DFT results

antipolar o-ZrO2 (Pbca) with Ce substituted at 6.25% of the cation sites (ε_xx = ε_yy = -1% referred to the polar phase's (001) plane, this phase's own lowest-energy orientation, one SQS realization, Zr30Ce2O64) was studied in LDA (remark: not checked against measurements), where its energy relative to the polar Pca21 film equals -13.2 meV per formula unit.